Simulation summary

We ran DFT-r2SCAN on a dilute Re dopant in RhNb2Hf2 [I4/mmm, no. 139] and found that its dissolution energy of rhenium is -1.04 eV, its solution energy of Re referenced to its chemical potential at saturation is 0.00 eV and its ΔV per Re atom is -4.7 Å³.